[DFT (r2SCAN)] SiC in F-43m, cleavage on the (100) plane, cut between atomic planes 1.09 Å apart, with Si outermost on one side and C on the other: rigid separation energy (at a rigid opening of 0.15 Å) = 0.324 J/m², rigid separation energy (at a rigid opening of 0.3 Å) = 1.197 J/m², rigid separation energy (at a rigid opening of 0.45 Å) = 2.439 J/m², rigid separation energy (at a rigid opening of 0.54 Å) = 3.240 J/m², rigid separation energy (at a rigid opening of 0.6 Å) = 3.779 J/m², rigid separation energy (at a rigid opening of 0.8 Å) = 5.502 J/m²
[r2SCAN-D4//rev-vdW-DF2] solid Co(C13H19N2)2 (C13H19N2 has SMILES CC(C)N=c1cccccc1[N-]C(C)C), molecular crystal, space group P-1, 2 formula units per primitive cell (remark: the same calculation in rev-vdW-DF2 missed its lab check on differences between like compounds): static sublimation energy (no vibrations) = 147.4 kJ/mol, sublimation enthalpy at 298 K (estimated as the static energy minus 2RT) = 142.5 kJ/mol, D4 dispersion part of the static sublimation energy = 103.7 kJ/mol
[HSE06 on r2SCAN+rVV10 geometries] a bilayer of α-In2Se3-type Al2Te3 (fourfold side down) on α-In2Se3-type Al2Te3 (fourfold side up) in AcBbA BcCaB stacking, sites lettered from the bottom, anions in capitals (remark: not checked against measurements): valence band maximum relative to the vacuum above (at 0.26 of the way from Γ to M) = -6.034 eV, share of the valence band maximum on layer 1 from the bottom = 1 %, share of the valence band maximum on layer 2 from the bottom = 99 %, conduction band minimum relative to the vacuum above (at 0.91 of the way from Γ to M) = -4.693 eV, share of the conduction band minimum on layer 1 from the bottom = 57 %, share of the conduction band minimum on layer 2 from the bottom = 43 %
[transition-state theory on rev-vdW-DF2//r2SCAN+rVV10] hydroxylated bixbyite In2O3(111) with 3.4 bridging OH/nm², reaction O-GaCl2* + H2O → O-GaCl(OH)* + HCl (co-reactant's ligand exchange; following O-H* + GaCl3 → O-GaCl2* + HCl; the grafted Ga is bonded to one O and one OH of the surface), 1.78 nm² cell (remark: r2SCAN+rVV10 missed its lab check on barriers; a lower path may exist; the barrier may be largely the molecule's release from another site; the products lie above the transition state): log10 of the rate of crossing the barrier in s⁻¹ (from the gas at 1 Torr, per free site, 200 °C) = 0.2, log10 of the rate of crossing the barrier in s⁻¹ (from the gas at 1 Torr, per free site, 300 °C) = 0.7, log10 of the rate of crossing the barrier in s⁻¹ (from the gas at 1 Torr, per free site, 400 °C) = 1.2, log10 of the rate constant of crossing the barrier in s⁻¹ (from the adsorbed state, 100 °C) = -1.4, log10 of the rate constant of crossing the barrier in s⁻¹ (from the adsorbed state, 200 °C) = 1.9, log10 of the rate constant of crossing the barrier in s⁻¹ (from the adsorbed state, 300 °C) = 4.0
[DD-PBE0 on HSE06 geometries] MgO in Fm-3m, defect pair of gallium incorporated on the magnesium sublattice and a hydrogen interstitial defect (Ga_Mg–H_i), charge +1, spin 1/2, about C4v symmetry, nucleus: O with 1 H at 1.03 Å and 5 Mg at 1.93 to 2.18 Å, 1.03 Å from the atom with the most spin (remark: this charge is never the stable one): isotropic ¹⁷O hyperfine coupling a = -175 MHz, axial ¹⁷O hyperfine coupling b (A∥ = a + 2b) = -29.6 MHz, quadrupole coupling eQVzz/h of ¹⁷O = -4.99 MHz, net spin on the atom (in its Voronoi cell) = 0.162 electrons
[r2SCAN+rVV10] Ag_5/(2×1)-O/Mo(110) (θ_O = 0.5 ML, O at 3-fold hollow sites), unreacted with the surface (remark: this method missed its lab check; a larger cell may hold a lower, longer shape; the flat form isn't level): energy of the heaped or upright form less the flat-lying form = -0.05 eV
[transition-state theory on RPBE with PBEsol's prefactor] Ti monomer on Ru(10-10) (remark: the same calculation in r2SCAN+rVV10 missed its lab check on barriers; the program warned about an electronic state; the slab's magnetism may be an artefact): rate per path of hopping in the second easiest direction (25 °C) = 0.0049 s⁻¹, rate per path of hopping in the second easiest direction (100 °C) = 4.2 s⁻¹, rate per path of hopping in the second easiest direction (250 °C) = 9200 s⁻¹, rate per path of hopping in the second easiest direction (400 °C) = 660000 s⁻¹
[HSE06-D3(BJ)//r2SCAN+rVV10] amorphous SiO2 with 4.1 Si-CH3 per nm², etch step (*O)2Si(CH3)2 + HF(g) + NH3(g) → (*O)SiF(CH3)2 + *OH + NH3(g) (HF breaking the Si-O back bond, with NH3 as the proton's relay), at the Si that starts bonded to O at 1.64, O at 1.65, C at 1.84 and C at 1.85 Å, whose 1.64 Å bond breaks, 1.45 nm² cell (remark: not checked against measurements; may include the release of crowding strain; one patch of a glass that a learned potential made; one site of one small amorphous model): reaction energy (from the separated reactants to the separated products) = -0.36 eV, reaction energy (from the separated reactants to the adsorbed products, before desorption) = -1.01 eV
[B3LYP-D4/C-PCM with no outer waters] aqueous [Ni(C2H4NO2)3]⁻ ion, octahedral, triplet, ligand bound by 3 amine N and 3 carboxyl O; ligand, in any protonation state: glycinate: N-H bond length of the most positive H = 1.021 Å, zero-point energy = 553.5 kJ/mol, coordination number of Ni = 6
[r2SCAN-D4/SMD//B3LYP-D4] cleavage by aqueous HBr of the Ti–N bond in a Ti(OH)3-NHTi(OH)3 cluster modeling the oxidized surface of titanium nitride, 3 further explicit waters, etchant at 1 mol/L, its parts already together, a path on which the metal first binds the new group (remark: this method missed its lab check; includes the metal's uptake of water; the metal may hold too few waters; forms with a further bridge, which can be much lower, were left out): Gibbs energy of the first transition state relative to the separated reactants (Ti-Br forms, 25 °C) = -42.3 kJ/mol, Gibbs energy of the intermediate relative to the separated reactants (with the bond whole and a new group other than water on the metal, 25 °C) = -48.1 kJ/mol, Gibbs energy of the product complex relative to the separated reactants (25 °C) = -103.5 kJ/mol
[DFT-PBEsol] tetragonal P42/nmc ZrO2 with Nd substituting 6.25% of the cation sites and charge-compensating vacancies on 1.56% of the O sites, clamped to the polar phase's (001) plane at 0% biaxial strain, in its own lowest orientation, one quasi-random Zr30Nd2O63 cell (remark: the same calculation in r2SCAN+rVV10 missed its lab check): energy relative to the polar Pca21 film = 7.3 meV per formula unit
[transition-state theory on r2SCAN+rVV10 with RPBE's prefactor] a single Mg adatom at a close-packed step of Ni(100) (remark: this method missed its lab check on barriers): rate per path of hopping on the terrace (25 °C) = 8e+06 s⁻¹, rate per path of hopping on the terrace (100 °C) = 1.1e+08 s⁻¹, rate per path of hopping on the terrace (250 °C) = 2.3e+09 s⁻¹, rate per path of hopping on the terrace (400 °C) = 1.3e+10 s⁻¹
[DFT-PBEsol] antipolar orthorhombic Pbca Hf0.5Zr0.5O2 with a scandium cation fraction of 12.5% and a compensating oxygen-vacancy concentration of 3.12% of O sites, clamped to the polar phase's (001) plane at -2% biaxial strain, in its own lowest orientation, one quasi-random Hf14Zr14Sc4O62 cell (remark: not checked against measurements): shortest edge of the pseudocubic cell = 4.937 Å, middle edge of the pseudocubic cell = 5.105 Å, longest edge of the pseudocubic cell = 5.222 Å
[rev-vdW-DF2] reaction Rh(acac)(cod)* → Rh(acac)* + cod* on Rh(111) precovered with 11.4 Al per nm², 1.57 nm² cell, acac: acetylacetonate, cod: 1,5-cyclooctadiene (remark: this method missed its lab check on clean surfaces' barriers; the layer has a lower arrangement that the search missed; the barrier may be far too high, as the path may not begin at the reactant's lowest pose; the saddle has no imaginary mode on a rigid slab; the surface itself rearranges; the search may have missed a lower arrangement of the layer; the clean surface's value is doubtful; it binds differently on the clean surface): energy of the transition state less that on the clean surface, both relative to the gas = -1.80 eV
[DFT (r2SCAN)] CuAl2 in I4/mcm, free-standing 1.1 nm thick (100) film, 11 atomic layers, both faces Al-terminated and cut 1.09 Å above the next Al layer, with 3.5 O atoms/nm² adsorbed in an ordered layer on the top face (remark: partly reconstructed from the ideal cut): density of states at the Fermi level (per atom of the conductor) = 0.267 states/(eV atom)
[r2SCAN+rVV10//rev-vdW-DF2] Al(N(CH3)2)3 adsorbed on Al-terminated RuAl(100) precovered with 6.2 CO per nm², 1.61 nm² cell (remark: the same calculation in rev-vdW-DF2 missed its lab check on clean surfaces; an adsorbed state may be short-lived): adsorption energy (negative if bound) = -0.70 eV